Formula & Symmetry & System & Theory & Remark & Result \\
\hline
La2SnGe2 & P4/mbm & - & PBEsol & - & ΔH$_{f}$ -0.85 eV atom⁻¹ \\
Au2 In3 Ir1 Y3 & P-62m & - & PBEsol & - & elastic tensor component C$_{33}$ 112.4 GPa; elastic tensor component C$_{44}$ 58.07 GPa; Poisson's ratio (Voigt–Reuss–Hill average) 0.324; isotropic aggregate V$_{P}$ 3.934 km/s; transverse elastic wave velocity in the polycrystal 2.009 km/s; Debye temperature Θ$_{D}$ from the average sound velocity 240.2 K \\
B4 Ga3 P7 & I-4m2 & - & MS0 & doubtful: it includes the strain energy of another functional's geometry & ΔH$_{f}$ -0.28 eV atom⁻¹ \\
Ag1 Au2 & I4$_{1}$/amd & neutral vacancy on the Au sublattice (next to 4 Ag and 8 Au), 24-atom host supercell, Ag-rich regime & PET-OMAD-S (machine-learned potential) & - & formation enthalpy 0.67 eV \\
(110) Cu1 Mo2 Ru1 surface & P4mm & film thickness 9.0 Å & HISS & - & calculated E$_{gap}$ 0.00 eV \\
(110) Al1 Sb1 Ti4 surface & C2/m & film thickness 3.4 Å & PBEsol & - & electronic DOS in a window of about ±0.2 eV centered on the Fermi energy 1.470 states/eV per atom \\
In2HfCl2Br4 & C2/m & (001) surface, 6.0 Å film & HISS+SOC & - & electron affinity 3.23 eV \\
hexagonal TaSi$_{2}$ & - & Au substituting for Ta, 16.7% Au substitution & HSE06 & - & electronic DOS in a window of about ±0.4 eV centered on the Fermi energy 0.236 states/eV per atom \\
Cu1 Sn8 Y4 & Pmm2 & Lu substituting for Y (site 2 of 4), 1 in every 8 substituted & PBEsol & - & energy of substitution 0.41 eV \\
Ge8 S5 Se1 Sn2 Te4 & Amm2 & - & r²SCAN & - & mass density 5.257 g/cc; mean nearest-neighbour distance 2.605 Å; length of lattice vector a 5.771 Å; cell length b 5.771 Å; cell parameter along the c axis 29.74 Å; avg. NN distance (Se) 2.590 Å \\
(11-20) B2 Ga1 P2 Sb1 surface & P3m1 & film thickness 3.6 Å & PET-MAD-S 1.6 (machine-learned potential) & - & surface energy γ 0.73 J/m² \\
C4 Mo1 Ti3 Zr1 & Cm & - & MACE-MPA-0 (machine-learned potential) & - & transverse elastic wave velocity in the polycrystal 4.898 km/s; Debye temperature Θ$_{D}$ from the average sound velocity 708.5 K \\